Task: estimate the r²SCAN result for Y12Ru6Sn (space group Im-3).
Answer: saturation magnetic polarisation Js 0.047 T and spin polarization of the density of states at the Fermi level -9 %

Q: What does r²SCAN give for Sr2Cu3Ge (space group Fmmm)?
A: The Bader volume averaged over Sr sites is 19.7 Å3, the Bader volume averaged over Cu sites is 22.5 Å3 and the Bader volume averaged over Ge sites is 29.1 Å3.

Q: What does r²SCAN give for K5HF4 (space group R-3m)?
A: The Vzz(H) is 0.021 ×10²¹ V/m², the asymmetry parameter of the electric field gradient at H is 0.00, the H quadrupolar coupling magnitude is 0.0015 MHz and the highest-frequency H NQR line is 0.0011 MHz.

Task: estimate the r²SCAN+rVV10 result for Ca4InN (space group Cmcm).
Answer: Bader volume averaged over Ca sites 17.0 Å3, Bader volume averaged over In sites 68.6 Å3 and Bader volume averaged over N sites 21.2 Å3

Task: estimate the r²SCAN result for TiMn2Al5 (space group I4/mmm).
Answer: absorptive part of the interband relative permittivity at 3 eV 14 and absorptive part of the interband relative permittivity at 5 eV 12

Q: What does HSE06 give for Co2PdPt (space group P4/nmm)?
A: The calculated E_gap is 0.0 eV.

Task: estimate the r²SCAN result for SrYCu2O5 (space group P4/mmm).
Answer: average volume per atom 12 Å^3/atom

Task: estimate the r²SCAN result for Pt11In5 (space group P2/m).
Answer: average volume per atom 17 Å^3/atom

Task: estimate the r²SCAN+rVV10 result for TlYTe2 (space group R-3m).
Answer: mean atoms-in-molecules (AIM) charge on Tl 0.50 e, mean atoms-in-molecules (AIM) charge on Y 1.85 e and mean atoms-in-molecules (AIM) charge on Te -1.18 e

Task: estimate the r²SCAN result for YAgMo2O8 (space group I-4m2).
Answer: Vzz(Ag) 6.10 ×10²¹ V/m², asymmetry parameter of the electric field gradient at Ag 0.00, Vzz(Y) 4.83 ×10²¹ V/m² and asymmetry parameter of the electric field gradient at Y 0.00

Q: What does r²SCAN give for Ag2Cr3SbS8 (space group R-3m)?
A: The Vzz(Sb) is -0.64 ×10²¹ V/m², the asymmetry parameter of the electric field gradient at Sb is 0.00, the Sb quadrupolar coupling magnitude is 8.38 MHz and the highest-frequency Sb NQR line is 2.51 MHz.

Task: estimate the r²SCAN result for Sc4InC2Sb (space group P-6m2) (remark: metallic, and in good metals electrons carry most of the heat).
Answer: bulk-to-shear modulus ratio 1.55, longitudinal wave speed cL 6.03 km/s, transverse acoustic velocity 3.55 km/s, mean acoustic wave velocity 3.94 km/s, θD 445 K and κph,min 1.1 W/mK